According to r2SCAN+D3(BJ), hexagonal TaW₃S₂Se₆ (space group No. 187) has an average DOS within approximately ±0.4 eV of the Fermi level of 0.170 states/eV per atom.
At the HISS level, a neutral Ir-on-Ru antisite in Mo5RuIrAl (space group Pmm2) (32-atom cell) shows an average DOS within approximately ±0.4 eV of the Fermi level of 0.395 states/eV per atom.
At the AM05 level, a substitutional Fe impurity at the Mn site (12-fold site) in tetragonal Mn₂Ge (space group No. 139) (x_Fe = 25%) shows an average DOS within approximately ±0.4 eV of the Fermi level of 0.798 states/eV per atom, a spin polarization P close to the Fermi level of -1.16 %, a total magnetization of the cell of 8.934 μ_B and a largest single-site spin moment (m_max) of 2.471 μ_B.
According to DFT (r2SCAN), a neutral Cu-on-Ni antisite (next to 6 Cu and 6 Ni) in tetragonal Ni₅Cu₄ (space group No. 139) (27-atom simulation cell) has an average DOS within approximately ±0.4 eV of the Fermi level of 0.922 states/eV per atom, a spin polarization P close to the Fermi level of -58.43 % and a largest single-site spin moment (m_max) of 0.598 μ_B.
At the r2SCAN+rVV10 level, a neutral Ni-on-Hf antisite (14-fold site) in trigonal Hf₆NiTe₂ (space group No. 157) (27-atom simulation cell) shows an average DOS within approximately ±0.4 eV of the Fermi level of 0.573 states/eV per atom.
According to DFT (r2SCAN), CrTa2NbC4 (space group R3m) has an average DOS within approximately ±0.4 eV of the Fermi level of 0.307 states/eV per atom, a spin polarization P close to the Fermi level of 0.21 % and a largest single-site spin moment (m_max) of 2.239 μ_B.
According to optB88-vdW, ZrCo3B2 (space group R-3m) has an average DOS within approximately ±0.4 eV of the Fermi level of 0.559 states/eV per atom.
At the DFT (PBEsol) level, monoclinic Mo₃WRh₈ (space group No. 8) shows an average DOS within approximately ±0.4 eV of the Fermi level of 0.760 states/eV per atom, a VRH shear modulus G of 158.9 GPa, a Hill Young's modulus E_H of 406.3 GPa, a highest phonon frequency at q = 0 for the cell used in the calculation of 266.9 cm-1, an enthalpy of mixing ΔH_mix from the Cmcm end members MoRh₂ and WRh₂ of -0.179 meV/atom and a VRH Poisson's ratio of 0.279.
According to v2-sregTM, monoclinic NbTi₅C₆ (space group No. 12) has an average DOS within approximately ±0.4 eV of the Fermi level of 0.213 states/eV per atom.
At the vdW-DF-C09 level, orthorhombic Cd₃SnS₂TeSe (space group No. 25) shows an average DOS within approximately ±0.4 eV of the Fermi level of 0.150 states/eV per atom.
According to BEEF-vdW, a neutral Hf-site vacancy in trigonal HfZrNb₂N₄ (space group No. 156) (32-atom simulation cell) has an average DOS within approximately ±0.4 eV of the Fermi level of 0.325 states/eV per atom.
At the DFT (r2SCAN) level, tetragonal ScFeC₂ (space group No. 129) shows an average DOS within approximately ±0.4 eV of the Fermi level of 0.369 states/eV per atom, a spin polarization P close to the Fermi level of -33.94 % and a largest single-site spin moment (m_max) of 1.360 μ_B.
According to HSEsol, a neutral Sr-site vacancy in rhombohedral SrY₂Al₉ (space group No. 166) (48-atom simulation cell) has an average DOS within approximately ±0.4 eV of the Fermi level of 0.364 states/eV per atom.
At the r2SCAN+rVV10 level, a neutral W-site vacancy (next to 4 S and 2 Se) in monoclinic NbW₄S₈Se₂ (space group No. 8) (30-atom simulation cell) shows an average DOS within approximately ±0.4 eV of the Fermi level of 0.320 states/eV per atom.
At the MVS level, orthorhombic La₂Rh₃Co₂B₄ (space group No. 69) shows an average DOS within approximately ±0.4 eV of the Fermi level of 0.399 states/eV per atom.
At the rev-vdW-DF2 level, monoclinic TaMo₄S₁₀ (space group No. 8) shows an average DOS within approximately ±0.4 eV of the Fermi level of 0.237 states/eV per atom.
At the DFT (PBEsol) level, TaNi9Zn2 (space group P4/mmm) shows an average DOS within approximately ±0.4 eV of the Fermi level of 0.976 states/eV per atom, a spin polarization P close to the Fermi level of -27.72 % and a largest single-site spin moment (m_max) of 0.400 μ_B.
At the HISS level, a substitutional Sb impurity at the Sn site in hexagonal Zr₅Sn₃Si (space group No. 193) (sublattice concentration 1/12) shows an average DOS within approximately ±0.4 eV of the Fermi level of 0.414 states/eV per atom.
According to DFT (r2SCAN), monoclinic Nb₃Mo₂CrC₅N (space group No. 8) (remark: not the ground state) has an average DOS within approximately ±0.4 eV of the Fermi level of 0.444 states/eV per atom, a spin polarization P close to the Fermi level of 1.49 % and a largest single-site spin moment (m_max) of 2.061 μ_B.
According to r2SCAN+SOC, orthorhombic Mg₂InBi (space group No. 59) (remark: doubtful) has an average DOS within approximately ±0.4 eV of the Fermi level of 0.427 states/eV per atom.
At the MGGAC level, a substitutional Pd impurity at the Si site in Cr3Si-type Nb₃Si (sublattice concentration 1/8) shows an average DOS within approximately ±0.4 eV of the Fermi level of 0.974 states/eV per atom.
At the DFT (PBEsol) level, lacunar spinel V4GaSe8 (space group F-43m) shows an average DOS within approximately ±0.4 eV of the Fermi level of 0.443 states/eV per atom, a spin polarization P close to the Fermi level of -2.70 % and a largest single-site spin moment (m_max) of 1.194 μ_B.
According to r2SCAN+D3(BJ), a substitutional Sb impurity at the Te site (site 1 of 2) in triclinic Pt₄S₃Se₃Te₂ (space group No. 1) (sublattice concentration 1/4) has an average DOS within approximately ±0.4 eV of the Fermi level of 0.293 states/eV per atom.
At the mBEEF level, a neutral Se vacancy (site 2 of 3) in Mo3VS5Se3 (space group P3m1) (36-atom cell) shows an average DOS within approximately ±0.4 eV of the Fermi level of 0.147 states/eV per atom, a spin polarization P close to the Fermi level of -21.37 %, a total magnetization of the cell of 2.959 μ_B and a largest single-site spin moment (m_max) of 1.154 μ_B.